Calculations on a Cd-on-Cu substitution (next to 6 Hf and 3 Zn) in HfCuZn in #157 (sublattice concentration 1/9) with DFT (PBEsol) yield an energy of substitution of 1.02 eV. Calculations on a Zn-on-Au substitution in Ba₅Au₂O₈ in #139 (sublattice concentration 1/4) with PBEsol+D3(BJ) (remark: doubtful: it includes the strain energy of another functional's geometry) yield an energy of substitution of -0.81 eV. With rSCAN, we obtain for Ga substituting for Be in Be2Ge2P3As in C2 (1 in 8) (remark: doubtful: it includes the strain energy of another functional's geometry) an energy of substitution of 1.08 eV. With DFT (PBEsol), we obtain for V substituting for Ti in CaTiGeO5 in C2/c (1 in 4) an energy of substitution of 2.32 eV. With DFT (PBEsol), we obtain for Ag substituting for Al in RuAl2 in I4/mmm (1 in 18) (remark: doubtful) an energy of substitution of 1.83 eV. Calculations on a Nb-on-Si substitution in wurtzite-stannite copper zinc silicon selenide (sublattice concentration 1/4) with PET-OMat-S (machine-learned potential) yield an energy of substitution of 0.15 eV. With DFT (PBEsol), we obtain for Hf substituting for Ta in TiTaW in P3m1 (1 in 9) an energy of substitution of 0.44 eV. Calculations on a W-on-vanadium substitution in Nb₂V₃Al in #166 (sublattice concentration 1/12) with DFT (PBEsol) yield an energy of substitution of 0.03 eV. With optB88-vdW, we obtain for a Se-on-Ge substitution in stannite-type Cu₂HgGeS₄ (sublattice concentration 1/5) (remark: doubtful: it includes the strain energy of another functional's geometry) an energy of substitution of 2.27 eV. Calculations on a Li-on-Mg substitution (next to 2 Ir, 5 La, 4 Mg and 1 Rh) in Mg₄La₂IrRh in #38 (sublattice concentration 1/12) with DFT (PBEsol) yield an energy of substitution of 0.45 eV. Calculations on a Sb-on-As substitution (site 1 of 2) in Sc₈GeAs₅ in #82 (sublattice concentration 1/10) with DFT-LDA (remark: doubtful: it includes the strain energy of another functional's geometry) yield an energy of substitution of 1.04 eV. With DFT (PBEsol), we obtain for a Re-on-Mn substitution in MgMnAu₂ in #123 (sublattice concentration 1/8) (remark: doubtful) an energy of substitution of 2.18 eV. With HSE06 hybrid DFT, we obtain for Te substituting for P in Ga3N2P in Imm2 (1 in 5) (remark: doubtful: it includes the strain energy of another functional's geometry) an energy of substitution of 2.52 eV. With SevenNet-l3i5 (machine-learned potential), we obtain for an In-on-Ge substitution in copper germanium sulphide (Cu₂GeS₃) in #36 (sublattice concentration 1/6) an energy of substitution of -0.36 eV. With r2SCAN meta-GGA, we obtain for a Lu-on-Sc substitution in La₂ScAlO₆ in #14 (sublattice concentration 1/4) an energy of substitution of 0.68 eV. Calculations on a Ga-on-Zn substitution in Ca₃Zn₂As₄ in #12 (sublattice concentration 1/8) with r2SCAN meta-GGA yield an energy of substitution of 0.19 eV. With DFT-LDA, we obtain for P substituting for Sn (next to 2 Ge, 1 Si and 1 Sn) in Sn3Ge3Si2 in Pm (1 in 12) (remark: doubtful: it includes the strain energy of another functional's geometry) an energy of substitution of 0.05 eV. With r2SCAN+SOC, we obtain for an Ir-on-Ge substitution in Hf₃Ge₂ in #127 (sublattice concentration 1/12) (remark: doubtful: it includes the strain energy of another functional's geometry) an energy of substitution of 0.36 eV. Calculations on a Ga-on-Al substitution (site 2 of 2) in La₉Al₃N₂ in #164 (sublattice concentration 1/6) with r2SCAN+SOC (remark: doubtful: it includes the strain energy of another functional's geometry) yield an energy of substitution of -0.32 eV. Calculations on a Bi-on-Pb substitution in BaCaPb in #62 (sublattice concentration 1/8) with vdW-DF2 (remark: doubtful: it includes the strain energy of another functional's geometry) yield an energy of substitution of -0.47 eV. With DFT (PBEsol), we obtain for a Cl-on-Se substitution (next to 4 Cd) in Cd₂HgSe₃ in #119 (sublattice concentration 1/15) an energy of substitution of 0.04 eV. With rVV10, we obtain for a Cr-on-Mo substitution (next to 4 S and 2 Se) in Ta₂Mo₃S₅Se₅ in #1 (sublattice concentration 1/6) an energy of substitution of 0.81 eV. Calculations on a Si-on-Ge substitution in LaIr₂GeP in #67 (sublattice concentration 1/6) with PET-MAD-S 1.6 (machine-learned potential) yield an energy of substitution of -0.53 eV. Calculations on Cu substituting for Co in TaCoAl5 in P4/mmm (1 in 4) with DFT (PBEsol) yield an energy of substitution of 1.38 eV. Calculations on a Ni-on-Cu substitution in Ti₂FePt₂CuAl₂ in #115 (sublattice concentration 1/4) with BEEF-vdW (remark: doubtful: it includes the strain energy of another functional's geometry) yield an energy of substitution of -0.46 eV. With PET-OMat-S (machine-learned potential), we obtain for an Au-on-Pd substitution (site 1 of 2) in D022 VPd₃ (sublattice concentration 1/24) an energy of substitution of 0.19 eV. Calculations on Sr substituting for In in beta-InSe in P63/mmc (1 in 16) with rev-vdW-DF2 yield an energy of substitution of -0.64 eV. With DFT (PBEsol), we obtain for an Au-on-Cu substitution in UCu₂As₂ in #164 (sublattice concentration 1/12) an energy of substitution of 0.32 eV. Calculations on a Sn-on-Ga substitution in TiIr₂Ga in #123 (sublattice concentration 1/8) with optB88-vdW (remark: doubtful: it includes the strain energy of another functional's geometry) yield an energy of substitution of 1.72 eV. Calculations on an As-on-Sb substitution in Sr₄SbP₂ in #122 (sublattice concentration 1/4) with SevenNet-l3i5 (machine-learned potential) yield an energy of substitution of -0.27 eV. With PET-OMat-S (machine-learned potential), we obtain for a Pb-on-Na substitution in Rb₂Na₂ThO₄ in #12 (sublattice concentration 1/6) an energy of substitution of 1.17 eV. Calculations on a P-on-Se substitution in Cd₂HgS₂Se in #44 (sublattice concentration 1/5) with HSE06 hybrid DFT (remark: doubtful: it includes the strain energy of another functional's geometry) yield an energy of substitution of 2.27 eV.